Computed values

## amorphous InGaZnO4 (cooled at 270 K/ps), O atom (bonded to 2 In and 2 Zn at 1.93 to 2.22 Å), defect-free, quenched sample 4
HSE06 on r²SCAN geometries results
remark: such values missed their lab check; a learned potential made the glass
quadrupole coupling C_Q of ¹⁷O: 2.17 MHz